- hexagonal GePtTi [#187]: MS-B86bl density of states within about 0.2 eV of the Fermi energy 0.401 states/eV per atom
- tetragonal Ag$_{2}$Sc$_{3}$Zn [#123], with the lattice vectors of Sc$_{3}$Ni$_{2}$Zn: DFT (PBEsol) density of states within about 0.2 eV of the Fermi energy 0.822 states/eV per atom
- MgScPtAu [F-43m], on the lattice of MgScPtCu: rSCAN density of states within about 0.2 eV of the Fermi energy 0.425 states/eV per atom, ⟨v$_{F}$⟩ 8.827 10⁵ m/s
- hexagonal AsCa$_{2}$Cu$_{2}$Sb [#187], (10$\bar{1}$0) biaxial strain, ε = +2.4%: optB86b-vdW density of states within about 0.2 eV of the Fermi energy 0.192 states/eV per atom
- tetragonal AlIrMo$_{6}$ [#123]: SCAN density of states within about 0.2 eV of the Fermi energy 0.772 states/eV per atom
- tetragonal AgCd [#129], with the lattice vectors of AuAg: vdW-DF3-opt1 density of states within about 0.2 eV of the Fermi energy 0.261 states/eV per atom, ⟨v$_{F}$⟩ 12.13 10⁵ m/s
- HfRhCo4 [F-43m], on the lattice of NbRhCo4: r2SCAN meta-GGA density of states within about 0.2 eV of the Fermi energy 0.860 states/eV per atom, near-E$_{F}$ spin polarization -55.90 %, largest on-site spin moment 1.801 μ_B
- tetragonal NiPd$_{2}$Ta [#123], (001) biaxial strain, ε = -3.6%: DFT-LDA density of states within about 0.2 eV of the Fermi energy 1.699 states/eV per atom, ⟨v$_{F}$⟩ 1.778 10⁵ m/s, largest on-site spin moment 0.000 μ_B, E$_{strain}$ 44.76 meV atom⁻¹, mean in-plane stress σ$_{∥}$ (positive = tensile) -15.13 GPa
- monoclinic CGeSi$_{3}$Sn$_{5}$ [#8], pressure: 0.5 GPa: DFT (PBEsol) density of states within about 0.2 eV of the Fermi energy 0.067 states/eV per atom
- hexagonal AuBiSr [#187]: rMS-RPBEl density of states within about 0.2 eV of the Fermi energy 0.271 states/eV per atom, ⟨v$_{F}$⟩ 3.940 10⁵ m/s
- tetragonal LiTi$_{2}$ [#139], with the lattice vectors of Ti$_{2}$Ag: DFT-LDA density of states within about 0.2 eV of the Fermi energy 0.786 states/eV per atom, ⟨v$_{F}$⟩ 3.013 10⁵ m/s
- tetragonal GeLa$_{4}$S$_{2}$Si [#119]: HSE06 hybrid DFT (remark: doubtful: the average over energy may be far from the value at the Fermi level itself, and can even change the other way) density of states within about 0.2 eV of the Fermi energy 0.171 states/eV per atom